Computed values

Formula  Case  Method  Substitution energy [eV]
altaite (PbTe)  As-on-Te substitution (As_Te), substituted fraction x = 1/16  DFT-PBE  1.47